First-principles data

Task: estimate the HSE06 + transition-state theory with r2SCAN prefactors result for oxygen vacancy in low-density amorphous InGaZnO4 (5.24 g/cm³) (sample #2, 168 atoms) (remark: a learned potential made the glass; not checked against measurements).
Answer: log10 of the defect diffusivity in cm²/s, charge +2, 100 °C -22.8, log10 of the defect diffusivity in cm²/s, charge +2, 200 °C -18.4, log10 of the defect diffusivity in cm²/s, charge +2, 300 °C -15.6 and log10 of the defect diffusivity in cm²/s, charge +2, 400 °C -13.7